Calculated properties

## ErNiIn (P-62m)
r2SCAN results
incompressibility: 98 GPa

## SmRu2Si2 (I4/mmm)
LDA results
incompressibility: 165 GPa

## Nb4AsSe (Pmma)
r2SCAN+rVV10 results
incompressibility: 97 GPa

## BiInTeO6 (P-31c)
r2SCAN results
incompressibility: 138 GPa

## LiCuMgSnS4 (Pc)
r2SCAN results
incompressibility: 53 GPa

## Ni3Ru2Al6 (P-3m1)
r2SCAN results
incompressibility: 172 GPa

## KPd2Ge (P63/mmc)
r2SCAN results
incompressibility: 43 GPa

## CaY8Mn7O24 (P-1)
r2SCAN+U results
incompressibility: 171 GPa

## TcB3O8 (P21)
r2SCAN+rVV10 results
incompressibility: 18 GPa

## Ra3SiO5 (I4/mcm)
r2SCAN results
incompressibility: 76 GPa

## Ge(SO4)(SeO3) (P-3)
r2SCAN+rVV10 results
incompressibility: 39 GPa

## Zr2Ti2C3As (P63/mmc)
r2SCAN results
incompressibility: 204 GPa

## Ba2CaMoO6 (Fm-3m)
r2SCAN results
incompressibility: 123 GPa

## In4SnSe2S6 (Pmma)
r2SCAN+rVV10 results
incompressibility: 49 GPa

## RbMn6Ge2 (P4/mmm)
r2SCAN results
incompressibility: 30 GPa

## RbGaGe (P4/nmm)
r2SCAN+rVV10 results
incompressibility: 24 GPa